DFT-PBEsol predicts that YNi₄Si (Cmmm) (remark: without LO-TO splitting) has a maximum zone-center phonon frequency (no LO-TO splitting) of 388 cm^-1.

DFT-PBEsol predicts that Pb₂Sn₂Te₃Se (Cm) has a Debye temperature from elastic constants of 207.7 K.

B3LYP predicts that Ag₂ZnHfTe₄ (I4̄) has a computed E_g (direct) of 2.402 eV.

DFT-PBEsol predicts that Cs₂TiF₄Cl₂ (C2/m) (ε_biax = +0.8% in the (001) plane) has a static dielectric constant ε_0 of 6.2.

DFT-r2SCAN gives YNiZn₄ (R3m) a density ρ of 7.259 g/cm³, a mean nearest-neighbour (NN) spacing of 2.657 Å, an a-axis lattice constant of 5.135 Å, a unit-cell edge length c of 12.30 Å and a mean bond length between the Ni site and its 6 nearest neighbours of 2.529 Å.

DFT-PBEsol predicts that In₄Al₂As₃Sb₃ (P3m1) has a lowest zone-centre optic mode frequency (negative when imaginary) of 24.20 cm^-1, a direction-averaged lattice contribution to the thermal conductivity at 300 K of 6.604 W/mK, a 300 K lattice thermal conductivity (LTC) transverse to the c axis of 8.128 W/mK and an average lattice thermal conductivity of the isotopically pure crystal at 300 K of 6.618 W/mK.

DFT-PBEsol gives Sr₃In₂O₅Se (P4/mmm) an electron effective mass m* of 0.19 m0.

DFT-HSE06 gives RbAgAlF₆ (C2) a cell volume per atom of 17.4 Å3/atom.

DFT-r2SCAN predicts that Sc₆ZnHg₂Al₃ (Cmmm) has a ΔE_f of -0.48 eV atom⁻¹.

r2SCAN+D3(BJ) predicts that Au₂SiTe₃ (Cmc2₁) has a ΔE_f of 0.02 eV atom⁻¹.

PBE0-1/3 predicts that PbZn₃Te₄ (R3m) (fixed HgZn₃Te₄ cell) has a computed E_g (direct) of 2.641 eV.

DFT-HSE06 gives LaZr₃Al₈ (P3m1) a ΔE_f of -0.54 eV atom⁻¹.

DFT-PBEsol predicts that Ni₅AlAs (P4/mmm) has an electrical resistivity at 300 K of 11.5 μΩ cm.

vdW-DF3-opt1 gives KNaC2N2 (C2/c) (remark: doubtful: the cell and its end members may not have kept one structure) a formation energy referenced to the Pmmn phases of NaCN and KCN of -4.769 meV atom⁻¹.

DFT-HSE06 predicts that Zn3Al (C2/m) (-2% biaxial strain in the (010) plane) (remark: without LO-TO splitting) has a maximum zone-center phonon frequency (no LO-TO splitting) of 294 cm^-1.

DFT-r2SCAN gives InGa₂AlSb₄ (Amm2) (ε_biax = -2% in the (100) plane) a cell volume per atom of 29.7 Å3/atom.